[WC] La3Cu (space group Pnma), Sr-for-La substitution (SrLa) (15-fold site), 1-in-24 replacement (remark: doubtful: it includes the strain energy of another functional's geometry): substitution energy = 0.23 eV
[PBEsol] Cs4FeO3 (space group P-1), Al-for-Fe substitution (AlFe), 1-in-4 replacement: substitution energy = -2.40 eV
[PET-OMAD-S+D3(BJ) (machine-learned potential)] ordered InP0.125As0.875 (space group Cm), S-for-As substitution (SAs) (site 4 of 7), 1-in-21 replacement: substitution energy = -0.72 eV
[PET-MAD-S 1.6 (machine-learned potential)] ordered W0.8Mo0.2GeSi (space group P1), Bi-for-Ge substitution (BiGe) (next to 2 Ge, 3 Si and 5 W), 1-in-10 replacement: substitution energy = 3.28 eV
[LDA] In7P4As2Sb (space group Imm2), Sn substituting for In (site 6 of 7), 1 in 14 (remark: doubtful: it includes the strain energy of another functional's geometry): substitution energy = 0.97 eV
[rev-vdW-DF2] Sc2Ni4GaGe3 (space group P-4m2), Zn-for-Ga substitution (ZnGa), 1-in-4 replacement (remark: doubtful: it includes the strain energy of another functional's geometry): substitution energy = 0.39 eV
[r2SCAN] PdGeS2Se (space group C2/m), P substituting for S (2-fold site), 1 in 12 (remark: doubtful: it includes the strain energy of another functional's geometry): substitution energy = 1.62 eV
[PBEsol] La2Rh3ZnP4 (space group P-4m2), Li-for-Zn substitution (LiZn), 1-in-4 replacement: substitution energy = -0.75 eV
[MACE-MPA-0+D3(BJ) (machine-learned potential)] Ruddlesden-Popper Ba2ZrO4 (space group I4/mmm), Sn-for-Zr substitution (SnZr), 1-in-5 replacement: substitution energy = 4.64 eV
[optB88-vdW] Cr3Ir (space group Pm-3n), Ti substituting for Ir, 1 in 8 (remark: doubtful: it includes the strain energy of another functional's geometry): substitution energy = 0.30 eV
[r2SCAN] W4C3 (space group I4/mmm), N-for-C substitution (NC) (site 2 of 2), 1-in-15 replacement: substitution energy = -0.27 eV
[N12] Cd2HgZn3S6 (space group P3m1), Cl-for-S substitution (ClS) (next to 1 Hg and 3 Zn), 1-in-18 replacement (remark: doubtful: it includes the strain energy of another functional's geometry): substitution energy = 0.87 eV